Calculated properties

a-HfO2 slab with 6.7 surface OH per nm², bis(ethylcyclopentadienyl)ruthenium adsorbed on a full inhibitor layer of aniline (bound by aniline + OH* → C6H6N* + H2O; 4.2 per nm²), 1.19 nm² cell; transition-state theory on r2SCAN+rVV10 (remark: not checked against measurements; one patch of a glass that a learned potential made; with estimated vibrations); Arrhenius activation energy of molecular desorption (250 °C) 0.67 eV; log10 of the prefactor of molecular desorption in s⁻¹ (250 °C) 18.2; log10 of the rate constant of molecular desorption in s⁻¹ (150 °C) 10.3; log10 of the rate constant of molecular desorption in s⁻¹ (250 °C) 11.8; log10 of the rate constant of molecular desorption in s⁻¹ (350 °C) 12.8
amorphous InGaZnO4 surface with OH at an areal density of 6.9 nm⁻², C atom (bonded to 3 H and Si; one of 2 alike) of intact adsorbed SiMe2(NMe2)2, coverage 0.86 per nm²; PBEsol ΔSCF on r2SCAN+rVV10 geometries (remark: its lab check passed, but had no case like this; one small patch, and a learned potential made the glass; the surface is metastable, as it has a lower form; a bond of the surface opens); core-level C 1s binding energy (from the vacuum level of the adsorbate-free surface, calibrated to one measured line) 289.11 eV
Ru [P63/mmc], free-standing 0.64 nm thick (0001) film, 3 atomic layers, with 7.9 F atoms/nm² adsorbed in an ordered layer on the top face, 300 K, current along [11-20]; r2SCAN meta-GGA (remark: not checked against measurements); ballistic conductance per width 11.7 G₀/nm; ballistic conductance per cross-sectional area 1.42 ×10¹⁵ S/m²; ratio to the bulk's ballistic conductance per area 0.972; ratio to the bulk's conductivity (at the same constant relaxation time) 0.827; ratio to the clean film's ballistic conductance (along the same crystal direction) 0.868
amorphous SiO2 surface with OH at an areal density of 4.1 nm⁻², O atom (in Cl2HOSi; bonded to H and Si; donating an H bond to O) of the adsorbed product of the step O-SiCl3* + H2O → O-SiCl2(OH)* + HCl (earlier: SiCl4 binds at O-H and loses Cl as HCl), coverage 0.69 per nm²; HSE06 ΔSCF on r2SCAN+rVV10 geometries (remark: not checked against measurements; one small patch, and a learned potential made the glass; the surface is metastable, as it has a lower form; the product may have lower forms); core-level O 1s binding-energy shift (relative to O bonded to 2 H in gaseous H2O) -1.60 eV
substitutional Ni impurity at a lattice site 4.6 Å beneath the (110) surface of Ta; RPBE on rescaled rev-vdW-DF2 geometries (remark: the same calculation in rev-vdW-DF2 missed its lab check on pure metals); substitution energy (Ni taken from ferromagnetic solid Ni, Ta returned to solid Ta) -0.02 eV
intact In–O bond close to the interface between amorphous SiO2 and the amorphous InGaZnO4 beneath it (model 2), 0.4 Å into the amorphous SiO2 from interface 1, total charge 0, reaction: among the atoms of In-O + H2, a step that breaks H-H and forms In-H and O-H; RPBE (remark: one path at one site in one model; not checked against measurements); energy of the initial state relative to the neutral site alone and H2 in the gas 0.47 eV; energy of the final state relative to the neutral site alone and H2 in the gas 1.89 eV
In-Ga-Zn oxide (amorphous, 4:2:3 metal atomic ratio), O atom (bonded to 1 Ga and 2 Zn at 1.82 to 1.98 Å), defect-free, quenched sample 5; r2SCAN with semicore states (remark: such values missed their lab check; a learned potential made the glass); quadrupole coupling C_Q of ¹⁷O 6.16 MHz
intermetallic AuAl [P21/m, no. 11], disorder due to antisite defects, long-range order parameter 0.00, where 1 is ordered and 0 random, atoms at rest, averaged over directions; LDA + Kubo-Greenwood on PBEsol geometries (remark: not checked against measurements; the perfect host distorts too; the lattice partly rebuilt itself on relaxing; a cell changed shape, which a film might not allow; not fully relaxed); residual resistivity 87.2 μΩ cm
the reaction MoOF4* + Al* → MoOF3* + AlF* on Mo(110); r2SCAN+rVV10//rev-vdW-DF2 (remark: the same calculation in rev-vdW-DF2 missed its lab check); activation barrier from the separately adsorbed reactants 0.26 eV
bare tetragonal W2N(001), of the β-Mo2N type, reaction SiMe3(NMe2) → SiMe3* + NMe2* (SiMe3(NMe2) = (dimethylamino)trimethylsilane), 1.46 nm² cell; r2SCAN+rVV10 (remark: a structure isn't fully relaxed; the slab has a lower form); Si-N distance at the transition state (a bond that the reaction breaks) 1.96 Å; lower bound on the transition state's imaginary frequency 114 cm-1
H-covered 2×2 GaN(0001) with adsorbed N adatoms, neutral Si atom on Ga's site, 1.05 nm² cell; r2SCAN+rVV10 (remark: the polar slab has an unscreened field); mean length of the Si atom's bonds to the host (in the top atomic layer (a covered site)) 1.75 Å; mean length of the Si atom's bonds to the host (in the top atomic layer (a site that bears an adatom)) 1.81 Å; mean length of the Si atom's bonds to the host (in the third atomic layer) 1.77 Å; mean length of the Si atom's bonds to the host (in the fifth atomic layer) 1.77 Å
cleavage of one Cl atom from adsorbed SiCl2 to form SiCl* and Cl* on the Sc/Si termination of ScSi(010) (axes chosen so that c < a < b); RPBE//rev-vdW-DF2 (remark: the barrier may be far too high, as the path may not begin at the reactant's lowest pose; only an estimate, as no saddle converged); activation barrier from the adsorbed reactant 0.39 eV; energy of the transition state relative to the gas-phase reactant -1.99 eV
RuAl [Pm-3m], Mn on Ru's site at the antiphase boundary on (110), with a shift of 1/2[1-11], after sliding sideways from the ideal structure; r2SCAN meta-GGA; distance from Mn to its nearest atom (on the site nearest the fault plane) 2.615 Å; distance from Mn to its nearest atom (far from the fault) 2.671 Å; relaxation volume (far from the fault) 1.6 Å³
gas-phase reaction Rh(CH2CHCH2)3 → RhH(CH2CHCH2)2 + CH2CCH2; RPBE//PBE0-D3(BJ) (remark: not checked against measurements); reaction enthalpy at 298 K 119.5 kJ/mol
InP(100)-(2×2), ending in P dimers with one H each, band of the bend of PH bonded to two In and P (the lower in wavenumber of 2 such; 4 modes per cell), 1.4 nm² cell; r2SCAN+rVV10; harmonic wavenumber (intensity-weighted mean) 560 cm-1; harmonic wavenumber with D in place of H 413 cm-1
otherwise H-covered 4H-SiC(11-20), reaction SiHCl(g) → SiHCl* (addition to dangling bonds; the Si atom bridges the two sites) at two bonded surface atoms (bare Si and bare C), 1.07 nm² cell; HSE06-D3(BJ)//r2SCAN+rVV10 (remark: not checked against measurements); reaction energy (from the separated reactants to the product) -3.13 eV
baddeleyite (ZrO2), F incorporated on the O sublattice adjacent to an O vacancy, in its lowest form at each charge; DD-r2SCAN (remark: its two charges lie on unlike sites or axes; not checked against measurements); transition level above valence band (+1/0) 5.12 eV; pressure coefficient of the transition level's height above the valence band (+1/0) 10 meV/GPa; pressure coefficient of the transition level's depth below the conduction band (+1/0) -8 meV/GPa
otherwise H-terminated Si(001)-(2×1) with rebonded SB steps, reaction AsH2C(CH3)3(g) → AsHC(CH3)3* + H* (dissociative adsorption) at two neighbouring rebonded atoms at a step's foot (bare Si and bare Si), 4.73 nm² cell; HSE06-D3(BJ)//r2SCAN+rVV10 (remark: r2SCAN+rVV10 missed its lab check on barriers; a lower path may exist); activation barrier (from the adsorbed state) 0.07 eV; transition-state energy (relative to the separated reactants) -1.47 eV; reverse barrier 1.64 eV
elementary step SiH3CH2CHCH2* → CH2CHCH2* + SiH3* on NiSi(111) with mixed Ni/Si termination; r2SCAN+rVV10//rev-vdW-DF2 (remark: the same calculation in rev-vdW-DF2 missed its lab check; a much lower path may exist); activation barrier from the adsorbed reactant 1.67 eV; energy of the transition state relative to the gas-phase reactant -0.29 eV
α-Al2O3 [R-3c], P on O's site, net spin 0 μB at charge +5 and 1 μB at charge +4; r2SCAN meta-GGA (remark: it has rearranged away from the named sites; an unsure charge correction; such values missed their lab check); relaxation energy (charge +5, from the geometry of charge +4) 1.29 eV; Huang Rhys factor (charge +5, from the geometry of charge +4) 20; effective phonon energy (charge +5, along the +5/+4 configuration coordinate) 55 meV; relaxation energy (charge +4, from the geometry of charge +5) 1.26 eV; Huang Rhys factor (charge +4, from the geometry of charge +5) 19; effective phonon energy (charge +4, along the +5/+4 configuration coordinate) 57 meV